Simulation summary

[HSE] C11H9Cl2N3O4 (P-1): calculated E_g = 2.06 eV
[r²SCAN] Hf3NiAu2Al3 (P-62m): aluminum 3p occupation number per atom = 2.6, occupied Al 3p band centre relative to E_F = -3.47 eV
[r2SCAN+rVV10] Cs3Bi2UTe6 (C2/m): electron DOS mass m_de = 0.96 m_0, CB effective density of states at 300 K = 2.4e+19 cm^-3, splitting between the lowest CB and the next like-spin CB = 0.20 eV, effective mass (holes) = 38 m_0, hole DOS effective mass = 14 m_0, effective valence band density of states (300 K) = 1.3e+21 cm^-3
[r2SCAN+rVV10] EuIn2As2 (P63/mmc): ε_2^inter(0.5 eV) = 8.1, ε_2^inter(0.75 eV) = 9.1, ε_2^inter(1 eV) = 8.6, ε_2^inter(1.25 eV) = 4.6, ε_2^inter(1.5 eV) = 3.0, ε_2^inter(2 eV) = 4.0
[r²SCAN] CaAu9Bi2 (R-3m): 450 nm reflectance = 52 %, 550 nm reflectance = 56 %, 633 nm reflectance = 57 %, 650 nm reflectance = 58 %
[r²SCAN] KNa2BO3 (Pmmn): ⟨V_Bader⟩(K) = 19.8 Å^3, ⟨V_Bader⟩(Na) = 8.2 Å^3, ⟨V_Bader⟩(B) = 1.7 Å^3, ⟨V_Bader⟩(O) = 18.2 Å^3
[r²SCAN] AgRh2F11 (I4/mcm): shear modulus of elasticity = 9.5 GPa, E = 26.3 GPa, ν = 0.39, density = 4.31 g/cm^3, bulk modulus (K) = 37.5 GPa, elastic anisotropy index Aᵁ = 11
[r2SCAN+rVV10] Ca2YSe3 (P-3m1): electronic density of states at the Fermi level N(E_F) = 0.23 per eV per atom
[r²SCAN] ZnGa2Bi2 (P4/mbm): Zn 3d PDOS at E_F (states/eV/Zn atom) = 0.007, Ga 4s PDOS at E_F (states/eV/Ga atom) = 0.092, Ga 4p PDOS at E_F (states/eV/Ga atom) = 0.46, Bi 6s PDOS at E_F (states/eV/Bi atom) = 0.037, Bi 6p PDOS at E_F (states/eV/Bi atom) = 0.49
[r²SCAN] PdSnS (Pca21): Pugh's ductility index (B/G) = 2.06, speed of longitudinal sound waves = 4.86 km s⁻¹, transverse sound velocity = 2.64 km s⁻¹, Debye velocity = 2.94 km s⁻¹, θ_Debye = 325 K, minimum lattice thermal conductivity κ_min = 0.78 W/(m·K)
[r²SCAN] CaY2CSb (P4/mmm): Ca 3d PDOS at E_F (states/eV/Ca atom) = 0.28, Y 4d PDOS at E_F (states/eV/Y atom) = 0.69, C 2p PDOS at E_F (states/eV/C atom) = 0.083, Sb 5s PDOS at E_F (states/eV/Sb atom) = 0.014, Sb 5p PDOS at E_F (states/eV/Sb atom) = 0.056
[r2SCAN+U] Mn2O3F (Amm2): magnetization = 1.36 T, degree of spin polarisation at the Fermi energy = 100 %
[r2SCAN with spin–orbit coupling] CaO2 (Immm): valence-band spin splitting = 0.00 meV, k-linear spin-splitting coefficient of the valence band = 0.00 eV Å, conduction-band spin splitting Δ_c = 0.00 meV, spin-splitting parameter α of the conduction band = 0.00 eV Å
[r²SCAN] ScRh2In (P4/mmm): ⟨V_Bader⟩(Sc) = 9.9 Å^3, ⟨V_Bader⟩(Rh) = 19.7 Å^3, ⟨V_Bader⟩(In) = 15.9 Å^3
[r²SCAN] Ca2Ga7Ge (P-4m2): electronic density of states at the Fermi level N(E_F) = 0.21 per eV per atom
[r²SCAN] LaCu2In5 (Immm): indium 5s occupation number per atom = 1.1, occupied In 5s band centre relative to E_F = -5.92 eV, indium 5p occupation number per atom = 2.2, occupied In 5p band centre relative to E_F = -3.57 eV